Simulation summary

wurtzite ZnO (P63mc), Mo on Zn's site, charge +2, spin 1, about C3v symmetry, nucleus: Zn with 4 O at 1.92 to 2.13 Å, 3.05 Å from the atom with the most spin, mean of 3 alike | HSE06 (remark: the isotropic part lacks core polarization) | ⁶⁷Zn Fermi contact parameter a 9.76 MHz | axial hyperfine parameter b(⁶⁷Zn) (where A∥ = a + 2b) 0.24 MHz